Calculated properties

| formula | symmetry | case | method | remark | result |
|---|---|---|---|---|---|
| HfIn2 | I41/amd | (001) surface, 6.7 Å film | WC | - | work function 3.90 eV |
| hP16-WB3 | P63/mmc | neutral W(i) defect, 48-atom cell, B-rich | r²SCAN | - | formation energy 2.78 eV |
| Pt5Mo | Cmmm | (100) surface plane, 7.8 Å film | TM | doubtful: it includes the strain energy of another functional's geometry | surface energy 2.66 J/m² |
| GaCoMn2 | F-43m | Si(Ga) defect, 1 in 8 | r²SCAN | - | lattice constant a 5.888 Å; mean distance from the doped site to its 8 nearest neighbours 2.504 Å; change in volume per atom -0.221 % |
| PtRhGe2 | Pmn21 | (100) surface plane, 9.1 Å film | mBEEF | - | density of states within about 0.2 eV of the Fermi level 0.462 states/eV per atom |
| Hf4SiN2 | Cmcm | neutral Hf(i) defect, 42-atom cell | r²SCAN | - | density of states within about 0.4 eV of the Fermi level 0.347 states/eV per atom |
| MoZrO4 | Cmmm | (100) surface plane, 10.0 Å film | HSE | - | calculated band gap 0.00 eV |
| Al2Ni2Sc | P4/nmm | (100) surface plane, 3.8 Å film | HSE12s | doubtful: it includes the strain energy of another functional's geometry | surface energy 1.57 J/m² |
| ScTeI | - | S substituting for Te in a sheet, 1 in 12 | r2SCAN+rVV10 | doubtful | ionization potential 5.57 eV |
| PbHfCa2O6 | P21/c | - | GGA-PBEsol | - | bulk modulus 145 GPa |
| AlTlFr2F6 | Fm-3m | - | GGA-PBEsol | - | volume 18.8 Å³ per atom |
| CaAg4ZnGa2 | R-3m | (10-10) surface, 5.1 Å film | r²SCAN | doubtful: it includes the strain energy of another functional's geometry | surface energy 0.67 J/m² |
| ZrPd2In | Fm-3m | - | r²SCAN | - | density of states within about 0.2 eV of the Fermi level 0.637 states/eV per atom; mean Fermi velocity 4.358 10⁵ m/s |
| SnCu8 | I4/mmm | (110) surface plane, 11.0 Å film | SevenNet-l3i5 (machine-learned potential) | - | surface energy 1.65 J/m² |
| WTa2Zr3C6 | P1 | neutral Vac(Zr) defect (site 2 of 3), 36-atom cell, from the pure elements | PET-MAD-S 1.6 (machine-learned potential) | - | formation energy 5.96 eV |
| Al6CuLi3Ni2Y6 | P-6 | - | GGA-PBEsol | - | density of states within about 0.4 eV of the Fermi level 0.803 states/eV per atom; energy of mixing from Y3NiCu2Al3 and Y3NiLi2Al3 in the P-62m structure 3.207 meV/atom |
| SrBaS12 | C2 | - | r²SCAN | - | hole mass (harmonic mean over directions) 1.007 m_e; energy of mixing from BaS6 and SrS6 in the C2/c structure 1.228 meV/atom |
| PtSn2S6 | C2/m | freestanding sheet, 1 layer | rev-vdW-DF2 | - | hole mass (harmonic mean over directions) 0.506 m_e |
| Sn2As2Te5 | P-3m1 | P substituting for As, 7.14% P | HSE | doubtful: the k-mesh, or the interpolation on it, may be too coarse | calculated widest gap near the Fermi level 0.390 eV; calculated gap between filled and empty levels 0.390 eV |
| Y6C2NTe3 | C2/m | (010) surface plane, 16.9 Å film | r²SCAN | - | mean distance to the nearest neighbour 2.594 Å; distance between the film's outermost nuclei 16.32 Å; shortest distance between two atoms 2.295 Å |
| In2Cu2Sb | C2/m | (100) surface plane, 4.3 Å film | LDA | - | density of states within about 0.2 eV of the Fermi level 0.765 states/eV per atom |
| BiIn2LaTe4 | P2/m | Cd(Bi) defect, 1 in 4 | GGA-PBEsol | - | substitution energy 0.04 eV |
| PbCaBa | Pnma | - | HSE12s | - | calculated smallest direct gap 0.590 eV |
| Ag2PdPt5 | C2/m | - | r²SCAN | - | density of states within about 0.4 eV of the Fermi level 1.142 states/eV per atom |
| Mg5PdCu4 | P4/mmm | - | PET-OMat-S (machine-learned potential) | without LO-TO splitting | highest zone-center phonon frequency 278 cm⁻¹ |
| MoWZrN2 | Cc | (010) surface plane, 7.8 Å film | r²SCAN | - | surface energy 2.48 J/m² |
| GdS2 | P21/c | (001) surface plane, 7.8 Å film | GGA-PBEsol | - | largest spin moment on one atom 6.914 μB |
| TiSb2P2 | Amm2 | - | vdW-DF-cx | doubtful: it includes the strain energy of another functional's geometry | energy of mixing from TiP4 and TiSb4 in the Cmmm structure 30.38 meV/atom |
| Pb2Cd2Rb3Cs | Pm | - | PET-OMat-S (machine-learned potential) | - | bulk modulus 9 GPa |
| KAs2 | C2/m | Cs(K) defect, 1 in 12 | HSE | - | calculated widest gap near the Fermi level 1.053 eV; calculated gap between filled and empty levels 1.053 eV |
| IrLa3O7 | Cmcm | - | N12 | - | density of states within about 0.4 eV of the Fermi level 0.357 states/eV per atom; spin polarisation near the Fermi level -55.98 %; largest spin moment on one atom 1.065 μB |
| Al2Cs2P2O9 | P-1 | neutral Vac(P) defect, 45-atom cell, from the pure elements | BLYP | doubtful: it includes the strain energy of another functional's geometry | formation energy 11.69 eV |